GGA-PBEsol predicts that the band of the wag of NH2 bonded to Si (mixed with the Si-N stretch of NH2 bonded to Hf and Si; one mode per cell) at the reacting site after the step N-H* + N-Hf(NH2)3* → (N)2Hf(NH2)2* + NH3 (earlier: HfCl4 binds at N-H and loses Cl as HCl, then NH3 replaces the grafted group's Cl with NH2, releasing HCl (three times)) on β-phase Si$_3$N$_4$ (0001) surface with areal densities of 6.0 NH$_2$/nm² and 6.0 NH/nm² (supercell cross-section 1.5 nm²) (remark: not checked against measurements; the product may have lower forms; rough, from few k-points) has an I$_{IR}$ per cell (in-plane, x + y) of 120 km/mol.
HSE06 on r2SCAN+rVV10 geometries gives a TiO$_2$/GeO$_2$ superlattice (anatase structure, (100) orientation) (2 and 2 cation planes in turn, stress-free, space group Pmna) (remark: not checked against measurements) a calculated bandgap energy of 4.39 eV.
HSE gives the point defect $\mathrm{Au_{Si}}$ in zinc-blende SiGe (an ordered alloy, charge +1, spin 1, about C1 symmetry, nucleus: Ge with 3 Si at 2.38 to 2.41 Å and 1 Au at 2.49 Å, 2.49 Å from the atom with the most spin) (remark: the ground state is unsure) a spin density integrated over the atom's Voronoi cell of 0.234 electrons, a s-projected spin magnetization within the atom's PAW sphere of 0.012 electrons, an atomic p spin population ρ$_p$ (PAW sphere) of 0.123 electrons and a d-orbital spin population in the atom's PAW sphere of 0.004 electrons.
RPBE gives hcp Ru (11$\bar{2}$1)[1$\bar{1}$00] symmetric tilt grain boundary containing Hf (one impurity atom per 0.84 nm²) (remark: only its sign in r2SCAN was checked against measurements) a Rice-Wang strengthening energy per solute atom (positive = strengthening, negative = embrittling), solute in its most stable site on either fracture surface of -0.84 eV.
r²SCAN predicts that the recoil ejection of C from the surface of 4H-SiC(0001), with one OH on each top Si atom (kick along the outward normal to the C atom, which has 4 C-Si bonds to the surface and lies 2.67 Å below the highest atom, 0.98 nm² cell at 0 K) (remark: not checked against measurements) has an energy to remove a neutral C atom to infinity without relaxation of 13.53 eV.
ωB97M-V//ωB97X-D3(BJ) predicts that the gas-phase reaction HfCpCl3 + SiF(OSiH3)3 → HfCpCl2F + SiCl(OSiH3)3 (second reactant: a molecular model of a fluoride; surface modeled: silica) (remark: not checked against measurements) has a ΔG$_{rxn}$ (100 °C, 1 bar) of 31.1 kJ/mol, a ΔG$_{rxn}$ (200 °C, 1 bar) of 30.9 kJ/mol, a ΔG$_{rxn}$ (300 °C, 1 bar) of 30.7 kJ/mol and a ΔG$_{rxn}$ (400 °C, 1 bar) of 30.5 kJ/mol.
transition-state theory on ωB97M-V//r2SCAN+rVV10 predicts that the reaction O-Co(C5H5)* + HCOOH → O-Co(O2CH)* + CpH (co-reactant's ligand exchange; following O-H* + CoCp2 → O-Co(C5H5)* + CpH; the grafted Co is bonded to one O and one OH of the surface) on α-cristobalite SiO2(101) with 4.9 single silanols per nm² (1.63 nm² cell) (remark: r2SCAN+rVV10 missed its lab check on barriers; a lower path may exist; a spin crossing wasn't calculated; its electronic state is in doubt; the reference surface isn't in its lowest form) has a log10 k (s⁻¹) for barrier crossing from the adsorbed state, 300 °C of 8.5 and a log10 k (s⁻¹) for barrier crossing from the adsorbed state, 400 °C of 9.2.
r²SCAN gives the point defect $\mathrm{Sb_{C}}$ in titanium carbide in Fm$\bar{3}$m, cubic (remark: not checked against measurements) a solution energy of Sb relative to bulk Sb and diamond of 6.70 eV.